Simulation summary

According to r²SCAN, the (111) surface of PaPt2Al (space group Fm-3m) has a work function Φ of 4.18 eV.